Calculated properties

| crystal | symmetry | case | functional | remark | result | lab value |
|---|---|---|---|---|---|---|
| rhombohedral Na2ScO6I | #148 | - | SOGGA | - | ΔHf -1.8 eV/atom | - |
| rhombohedral CsNa2Sb | #166 | - | DFT-LDA | doubtful: it relaxed to a cell whose proportions differ from the given one's by over 8% | theoretical min. direct gap 0.480 eV | - |
| tetragonal Nb2MoCo | #123 | - | HSE06 hybrid DFT | - | density of states within about 0.2 eV of the Fermi energy 0.474 states/eV per atom; spin polarisation in the vicinity of the Fermi level 48.26 %; largest local spin magnetic moment μ_spin 1.880 μ_B | - |
| NiCo2Pd | P4mm | - | PET-OMat-S (machine-learned potential) | - | elastic constant C44 115.2 GPa; isotropic Poisson ratio (VRH) 0.293; longitudinal wave velocity of the polycrystalline aggregate 5.459 km/s; S-wave velocity of the polycrystalline material 2.953 km/s; Debye characteristic temperature from elastic data 428.1 K | - |
| monoclinic In2AlGaSe4 | #5 | - | r²SCAN+rVV10 | doubtful: the cell and its end members may not have kept one structure | ΔE_mix vs. C2/c InGaSe2 and C2/c InAlSe2 1.757 meV per atom | - |
| trigonal VSnS2Se2 | #164 | - | rVV10 | - | net magnetic moment μ 0.2 μB/atom | - |
| tetragonal CaCu2Sn | #123 | - | PET-OMat-S (machine-learned potential) | - | bulk modulus B 58 GPa | - |
| rock-salt CaSe | Fm-3m | +1.5% uniaxial strain along [111] | optB88-vdW | - | energy difference ΔE with respect to the unstrained lattice 1.371 meV per atom; uniaxial stress σ (positive in tension) 1.106 GPa | - |
| orthorhombic Sn2OFBr | #67 | applied [010]–[001] shear of +1.8% | HSE06 hybrid DFT | - | theoretical band gap 2.4 eV | - |
| Y2O2Te | I4/mmm | -1.6% biaxial strain in the (110) plane | HSE06+BSE | - | binding energy of the first direct exciton 0.392 eV; photon energy of the first optically allowed exciton resonance 2.641 eV; RI at 589 nm (incl. excitons) 2.983 | - |
| cubic MgTiAuPt | #216 | - | DFT-LDA | - | density of states within about 0.2 eV of the Fermi energy 0.768 states/eV per atom; average vF 4.051 10⁵ m/s | - |
| LaPt4Al3 | R-3m | - | HSE06 hybrid DFT | - | ΔHf -1.3 eV/atom | - |
| orthorhombic SrAgIn | #44 | biaxial ε∥ = -2.25%, (001) plane | r2SCAN meta-GGA | - | volume 27 Å³/atom | - |
| cubic NbO2 | #205 | - | HSE06 hybrid DFT | - | ΔHf -2.3 eV/atom | NbO2 (I41/a): formation enthalpy -796.2 kJ/mol (298 K) |
| tetragonal TaGa2Al3 | #115 | at the lattice parameters of HfGa2Al3 | HISS | without LO-TO splitting | highest phonon wavenumber at q = 0 (without LO–TO splitting) 331 cm^-1 | - |
| tetragonal Hf2WPd | #123 | uniaxially strained by +1.5% along [110] | r2SCAN meta-GGA | - | lattice parameter a 3.333 Å; cell length c 6.568 Å; D_calc 14.73 g/cm3; mean nearest-neighbour distance 2.840 Å; minimum distance from Hf to its nearest neighbors 2.825 Å; longest center-to-vertex distance in the Hf coordination polyhedron 3.384 Å | - |